Compound	Symmetry	Case	Functional	Remark	Result
NiAlTeO6	P42nm	-	r2SCAN+U	-	average volume per atom 9.9 Å3/atom
Gd3CuO6	P-1	temperature: 300	r2SCAN+U	without scattering by spins	maximum directional κ<sub>L</sub> at room temperature from the r2SCAN+U phonon Boltzmann transport equation 4.10 W/m-K; orientation-averaged κ<sub>ph</sub> at room temperature with all elements monoisotopic (Boltzmann transport, r2SCAN with a Hubbard U correction) 3.70 W/m-K; r2SCAN+U phonon thermal conductivity in the a direction at room temperature from Boltzmann transport theory 4.07 W/m-K; κ<sub>lat</sub>,b (300 K, BTE, r²SCAN+U) 3.74 W/m-K; phonon thermal conductivity in the c direction at room temperature from the BTE with r2SCAN+U force constants 3.30 W/m-K
PbGe2I6	P-31m	-	HSE06+D3	-	calculated lowest direct bandgap 2.58 eV; bandgap calculated with spin–orbit coupling (SOC) 2.15 eV; density 5.68 g/cm^3; signed distance to the hull of all other phases (positive above) 9 meV/atom
Ta6Mo5Pt	Immm	-	r2SCAN	-	electron–phonon coupling constant times mean square phonon energy in r2SCAN 116 meV²; ω<sub>ln</sub> 19.1 meV